Task: estimate the DFT (PBEsol) result for the (10-10) surface of Sc2Pd3Al [P-3m1] (11.7 Å film).
Answer: work function 3.88 eV

Q: What does HSE06 hybrid DFT give for a (0001)-oriented Al₃Ti₄ surface [P6₃/m] (6.7 Å thin film)?
A: The work function is 4.43 eV.

Task: estimate the GAM result for the (100) surface of Pt8Ni [I4/mmm] (16.5 Å film) (remark: doubtful).
Answer: work function 5.03 eV

Q: What does DFT (PBEsol) give for the (001) surface of ZrFe4Si2 [P42/mnm] (7.3 Å film)?
A: The work function is 4.72 eV.

Task: estimate the r²SCAN+rVV10 result for the (311) surface of ScRh3 [Pm-3m] (5.8 Å film).
Answer: work function 4.08 eV

Task: estimate the DFT (PBEsol) result for the (110) surface of MgFeRhPt [F-43m] (8.6 Å film).
Answer: work function 4.52 eV

Q: What does DFT-LDA give for an ultrathin sheet of brucite-type H₂CoO₂ (3 monolayers)?
A: The work function is 2.01 eV.

Task: estimate the WC result for a (112̄0)-oriented PdPt₂Co surface [R3̄m] (5.4 Å thin film).
Answer: work function 4.97 eV